Task: estimate the DFT-HSE06 result for Ni3Ti5 (Im-3m, No. 229).
Answer: density of electronic states g(E) within roughly 0.2 eV on either side of the Fermi level 1.110 states/eV per atom

Task: estimate the DFT-r2SCAN result for Au4InSn2Sb (Pmm2).
Answer: density of electronic states g(E) within roughly 0.2 eV on either side of the Fermi level 0.390 states/eV per atom